{"compound": "Ba3VO5", "space_group": "I4/mcm", "system": "(101) surface, ending in half a plane of O over O and Ba", "method": "r²SCAN+U", "mean surface energy γ [J/m2]": 0.64, "energy of occupied surface states above the valence band maximum [eV]": 0.21, "mean tensile surface stress τ (in-plane average) [N/m]": 0.1}
{"compound": "LaCr4Al8", "space_group": "No. 139", "system": "(1 0 1) surface, outermost layer LaCr2Al2, subsurface Al and, on the other side, outermost layer Al, subsurface Al and Cr2Al2", "method": "DFT-r2SCAN", "mean surface energy γ [J/m2]": 1.53, "mean tensile surface stress τ (in-plane average) [N/m]": 0.7}
{"compound": "Sc2GaGe", "space_group": "No. 38", "system": "(1 0 0) surface, outermost layer ScGe, subsurface ScGa and, on the other side, outermost layer ScGa, subsurface ScGe", "method": "DFT-r2SCAN", "mean surface energy γ [J/m2]": 1.48, "mean tensile surface stress τ (in-plane average) [N/m]": 2.4}
{"compound": "Ti2Sn", "space_group": "P63/mmc", "system": "(0001) surface, ending in TiSn over Ti and, on the other side, ending in Ti over TiSn", "method": "DFT-r2SCAN", "mean surface energy γ [J/m2]": 1.64, "mean tensile surface stress τ (in-plane average) [N/m]": 1.3}
{"compound": "MnRhAs2", "space_group": "No. 26", "system": "(0 1 0) surface, outermost layer As, subsurface Rh and, on the other side, outermost layer As, subsurface Mn", "method": "DFT-r2SCAN", "mean surface energy γ [J/m2]": 0.86, "mean tensile surface stress τ (in-plane average) [N/m]": 1.0}
{"compound": "Sc5Ir4Si10", "space_group": "No. 127", "system": "(2 1 0) surface, outermost layer a half layer of Si, subsurface ScIr (out of ScIr2), Si, ScSi, ScSi, a half layer of Si and Si and, on the other side, outermost layer a half layer of Si, subsurface Ir (out of ScIr2), Si, ScSi, ScSi, a half layer of Si and Si", "method": "DFT-r2SCAN", "mean surface energy γ [J/m2]": 1.76, "mean tensile surface stress τ (in-plane average) [N/m]": 1.4}
{"compound": "Sc5TiZn6", "space_group": "No. 65", "system": "(0 0 1) surface, outermost layer 3 Zn, subsurface Sc2Ti and, on the other side, outermost layer 3 Sc, subsurface 3 Zn", "method": "DFT-r2SCAN", "mean surface energy γ [J/m2]": 1.63, "mean tensile surface stress τ (in-plane average) [N/m]": 1.4}
{"compound": "Sr2Pt3AuGa4", "space_group": "No. 115", "system": "(1 0 0) surface, outermost layer SrPt2Ga2, subsurface SrPtAuGa2 and, on the other side, outermost layer SrPtAuGa2, subsurface SrPt2Ga2", "method": "DFT-r2SCAN", "mean surface energy γ [J/m2]": 0.93, "mean tensile surface stress τ (in-plane average) [N/m]": 0.9}
{"compound": "Nb7Co6", "space_group": "No. 166", "system": "(10-11) surface, outermost layer Nb, subsurface Co and, on the other side, outermost layer Nb, subsurface 2 Co", "method": "DFT-r2SCAN", "mean surface energy γ [J/m2]": 2.70, "mean tensile surface stress τ (in-plane average) [N/m]": 2.4}
{"compound": "PrIrP", "space_group": "No. 109", "system": "(0 0 1) surface, outermost layer a half layer of Pr, subsurface P and, on the other side, outermost layer a half layer of Pr, subsurface Ir", "method": "DFT-r2SCAN", "mean surface energy γ [J/m2]": 1.67, "mean tensile surface stress τ (in-plane average) [N/m]": -0.3}
{"compound": "Nb9Ni4Ge", "space_group": "No. 140", "system": "(1 0 1) surface, outermost layer a half layer of Ni, subsurface a half layer of Nb and Ni and, on the other side, outermost layer a half layer of Nb, subsurface a half layer of Ni, 2 Nb, Ni, Nb, Nb, NbGe, Nb, Nb, Ni, 2 Nb, 2 Ni, 2 Nb and Ni", "method": "DFT-r2SCAN", "mean surface energy γ [J/m2]": 2.53, "mean tensile surface stress τ (in-plane average) [N/m]": 2.3}
{"compound": "Ti5Al2C3", "space_group": "No. 166", "system": "(01-12) surface, outermost layer Al, subsurface C and, on the other side, outermost layer TiC, subsurface Al", "method": "DFT-r2SCAN", "mean surface energy γ [J/m2]": 2.87, "mean tensile surface stress τ (in-plane average) [N/m]": 0.3}
{"compound": "Li2MgIr", "space_group": "No. 215", "system": "(1 1 1) surface, outermost layer a half layer of Li, subsurface LiMg3 and, on the other side, outermost layer a half layer of Li, subsurface Li", "method": "DFT-r2SCAN", "mean surface energy γ [J/m2]": 1.03, "mean tensile surface stress τ (in-plane average) [N/m]": 1.3}
{"compound": "WCo7", "space_group": "P-6m2", "system": "(10-11) surface, ending in 2 Co over 2 Co and WCo and, on the other side, ending in 2 Co over WCo", "method": "DFT-r2SCAN", "mean surface energy γ [J/m2]": 2.82, "mean tensile surface stress τ (in-plane average) [N/m]": 2.1}
{"compound": "barium calcium tungstate", "space_group": "No. 87", "system": "(1 1 0) surface, outermost layer O, subsurface CaWO2 and, on the other side, outermost layer O, subsurface 2 Ba", "method": "DFT-r2SCAN", "mean surface energy γ [J/m2]": 1.04, "energy of occupied surface states above the valence band maximum [eV]": 0.69, "mean tensile surface stress τ (in-plane average) [N/m]": 1.0}
{"compound": "Y8P3Te4S", "space_group": "No. 166", "system": "(10-11) surface, outermost layer a half layer of Y, subsurface 2 Y and P2Te2 and, on the other side, outermost layer a half layer of Y, subsurface PTe2S", "method": "r²SCAN+rVV10", "mean surface energy γ [J/m2]": 1.50, "mean tensile surface stress τ (in-plane average) [N/m]": 0.4}